Computed values

HSE06-D3(BJ)//r2SCAN+rVV10 run on amorphous HfO2 with 6.7 OH/nm², reaction O-[C2H6ClSi]* + Hf(NMe2)4 → O-Hf(NMe2)3* + [C2H6ClSi]NMe2 (Hf(NMe2)4 = tetrakis(dimethylamido)hafnium) at a full inhibitor layer of dichlorodimethylsilane (bound by SiMe2Cl2 + H* → SiC2H6Cl* + HCl; 3.3 per nm²), less one molecule per cell,, simulation cell cross-section 1.19 nm² (remark: not checked against measurements; an unconfirmed saddle; one patch of a glass that a learned potential made) finished: transition-state energy (relative to the separated reactants) = 1.08 eV, activation barrier (from the adsorbed state) = 1.95 eV
r2SCAN+rVV10 run on W (110), bare, reaction [C8H17S]* + Hf(NMe2)4 → NMe2* + [C8H17S]Hf(NMe2)3 (Hf(NMe2)4 = tetrakis(dimethylamido)hafnium) at a full inhibitor layer of 1-octanethiol (bound by OctSH → C8H17S* + ½ H2; 6.1 per nm²), simulation cell cross-section 1.48 nm² (remark: not checked against measurements; an inhibitor lifts off the surface, over an unknown barrier; from a constrained structure, not a true saddle) finished: transition-state energy (relative to the separated reactants) = 9.91 eV, activation barrier (from the adsorbed state) = 10.42 eV
r2SCAN+rVV10 run on TiN(100) (clean surface), reaction MoOCl4 → MoOCl3* + Cl* at a full inhibitor layer of 3-hexyne (bound by hexyne → C6H9* + ½ H2; 2.8 per nm²), less one molecule per cell,, simulation cell cross-section 1.78 nm² (remark: not checked against measurements; its electronic state is in doubt) finished: transition-state energy (relative to the separated reactants) = -4.81 eV, activation barrier (from the adsorbed state) = 0.62 eV, shift of the transition-state energy by the inhibitor (inhibited less uninhibited surface, each at its best site) = 0.64 eV, reaction energy (from the separated reactants to the adsorbed products) = -4.98 eV
ωB97M-V//r2SCAN+rVV10 run on dried a-SiO2 substrate with strained Si exposed at the surface and free OH at 1.4 groups/nm², reaction Ru(EtCp)2 → RuC14H17* + H* (Ru(EtCp)2 = bis(ethylcyclopentadienyl)ruthenium) at a full inhibitor layer of butanethiol (bound by BuSH → C4H9S* + H*; 0.7 per nm²), simulation cell cross-section 1.45 nm² (remark: not checked against measurements; from a constrained structure, not a true saddle; one patch of a glass that a learned potential made; the slab has a lower form) finished: transition-state energy (relative to the separated reactants) = 1.23 eV, activation barrier (from the adsorbed state) = 2.30 eV
optB88-vdW//r2SCAN+rVV10 run on Ru (0001), bare, reaction Hf(NMe2)4 → Hf(NMe2)3* + NMe2* (Hf(NMe2)4 = tetrakis(dimethylamido)hafnium) at a full inhibitor layer of CF3C2H4SH (bound by CF3C2H4SH → C3H4SF3* + ½ H2; 5.7 per nm²), less one molecule per cell,, simulation cell cross-section 1.57 nm² (remark: not checked against measurements; a surface atom is drawn up, over an unknown barrier; from a constrained structure, not a true saddle; the reference layer relaxed to a lower form) finished: transition-state energy (relative to the separated reactants) = 5.47 eV, activation barrier (from the adsorbed state) = 6.22 eV, shift of the transition-state energy by the inhibitor (inhibited less uninhibited surface, each at its best site) = 8.03 eV
rev-vdW-DF2//r2SCAN+rVV10 run on Cu (100), bare, reaction MoCl5 → MoCl4* + Cl* at a full inhibitor layer of (dimethylamino)trimethylsilane (bound by SiMe3(NMe2) → SiC5H14N* + ½ H2; 2.0 per nm²), less one molecule per cell,, simulation cell cross-section 1.01 nm² (remark: not checked against measurements) finished: transition-state energy (relative to the separated reactants) = -3.11 eV, activation barrier (from the adsorbed state) = 0.32 eV, shift of the transition-state energy by the inhibitor (inhibited less uninhibited surface, each at its best site) = -0.15 eV, reaction energy (from the separated reactants to the adsorbed products) = -3.31 eV